## reaction Ru(EtCp)2* → Ru(cyclo[C(CH2CH3)CCHCHCH])(EtCp)* + H* on Ru(10-15) precovered with 5.9 O per nm², simulation cell of 1.69 nm² in the surface plane
rev-vdW-DF2 results
remark: this method missed its lab check on clean surfaces' barriers; the layer rearranges into a higher form than its reference, and a lower one may exist; an adsorbate's ring lies on the surface, and has nearly left its metal; an adsorbed state may be short-lived; the search may have missed a lower arrangement of the layer
E<sub>TS</sub> − E<sub>IS</sub>, with the adsorbed reactant as initial state: 0.75 eV

## amorphous In-Zn oxide (In:Zn = 2:1), O atom (bonded to 2 In and 2 Zn; 2.64 Å from the defect) at interstitial H (charge -1; as H on metal; nearest metals Zn at 1.8 Å, In at 1.9 Å, Zn at 2.3 Å, Zn at 2.9 Å and In at 3.5 Å)
HSE06 on r2SCAN geometries results
remark: such values missed their lab check; a learned potential made the glass; usually not the lowest form at this charge
¹⁷O C_Q: 1.62 MHz

## I adsorbed on clean Si(100)-p(2×2) with tilted dimers, 6.8 atoms/nm², reaction 1/2 I2(g) → I(surface), lateral cell area of 1.18 nm²
r2SCAN+rVV10 results
remark: this method missed its lab check on metals
mean reaction energy between zero coverage and this coverage: -1.93 eV
average reaction energy from 5.1 per nm² to this coverage: -1.76 eV

## (CH<sub>3</sub>)<sub>3</sub>CNH<sub>2</sub>* dissociation to CH<sub>3</sub>C(CH<sub>2</sub>)(CH<sub>3</sub>)NH<sub>2</sub>* and H* on the Mo(110) surface at a Cp precoverage of 2.3 nm⁻², simulation cell of 1.75 nm² in the surface plane
optB88-vdW//rev-vdW-DF2 results
remark: the same calculation in rev-vdW-DF2 missed its lab check on clean surfaces' barriers; any barrier to entering the layer is left out
E<sub>TS</sub> relative to the gas-phase reactant: -0.34 eV

## zinc-blende GaAs (space group F-43m), B on Ga's site next to a vacancy of As, net spin 1 μB at charge 0 and 0 μB at charge -1, in a metastable form at charge 0
HSE06 results
remark: the same atoms are lower as another defect; a lower electronic state was found; the pair isn't bound at some charges; such energies were too low in their lab check
vertical electron photoionization energy of the defect in charge state -1: 0.80 eV
vertical emission energy for radiative hole capture at charge state -1: 0.55 eV

## TaN (space group P-62m), Pd on Ta's site, the lowest of the inequivalent sites, rich limits set by the pure elements or spontaneous vacancies, ignoring other compounds
r2SCAN results
remark: not checked against measurements; may not be converged with the cell's size
defect formation energy of dissolved Pd, Ta-rich chemical potentials, bulk Pd reference: 3.88 eV
defect formation energy of dissolved Pd, N-rich chemical potentials, bulk Pd reference: 1.18 eV

## GaMe3 adsorbed on AlN(10-10), with one F on each top Al and one H on each top N, coverage 1.08 per nm², intact
r2SCAN+rVV10 results
remark: not checked against measurements
adsorption energy, negative when adsorption is favourable: -0.74 eV

## α-cristobalite SiO<sub>2</sub>(101) with a single-silanol density of 4.9 nm⁻², reaction Ge-O-H* + Sn(NMe2)4 → Ge-O-Sn(NMe2)3* + HNMe2 (next cycle's ligand exchange; following O-H* + GeCl4 → O-GeCl3* + HCl and then O-GeCl3* + H2O → O-GeCl2(OH)* + HCl and then O-GeCl2(OH)* + H2O → O-GeCl(OH)2* + HCl and then O-GeCl(OH)2* + H2O → O-Ge(OH)3* + HCl; the grafted Ge is bonded to one O of the surface), periodic cell with a 1.63 nm² cross section
RPBE//r2SCAN+rVV10 results
remark: not checked against measurements
E<sub>ads</sub> before reaction (negative = bound): 0.04 eV
energy of reaction ΔE<sub>r</sub> (reactants and products both separated): -0.42 eV
reaction energy ΔE at the best site sampled, with reactants and products at infinite separation: -0.62 eV
energy of the adsorbed products relative to the separated reactants, prior to desorption: -0.12 eV
desorption energy of the gas-phase product: -0.30 eV